Compound, System, Method, Remark, Result
the gas-phase protolysis MoOCl4 + CH3OH → MoO(CH3O)Cl3 + HCl, -, ωB97X-D3(BJ), -, "entropy of activation at 298 K and 1 bar (singlet pathway, from separated reactants) -161.1 J/(mol K); ΔE_ZPE (singlet TS minus separated reactants) -8.2 kJ/mol"
vapor-phase ligand metathesis of TiCl4 with SiH2I2 giving TiCl3I and SiH2ClI, -, ωB97X-D3(BJ), -, "entropy of activation at 298 K and 1 bar (singlet pathway, from separated reactants) -169.5 J/(mol K); ΔE_ZPE (singlet TS minus separated reactants) 2.9 kJ/mol"
gas-phase reaction HfCl4 + SiF(OH)(OSiH3)2 → Hf(OSiF(OSiH3)2)Cl3 + HCl, second reactant: a molecular model of a silanol beside a fluoride; surface modeled: silica, ωB97X-D3(BJ), "another of the model's groups binds in the highest saddle, which may lie too low", "entropy of activation at 298 K and 1 bar (singlet pathway, from separated reactants) -215.3 J/(mol K); ΔE_ZPE (singlet TS minus separated reactants) -5.2 kJ/mol"
gas-phase oxidative addition of HI to Ru(C6H6) to form RuH(C6H6)I, -, ωB97X-D3(BJ) (ωB97X-V for some structures), -, "triplet-path activation entropy from the free reactants (298 K, 1 bar) -91.9 J/(mol K); ZPE correction to ΔH‡ (triplet surface, relative to separated reactants) 1.4 kJ/mol"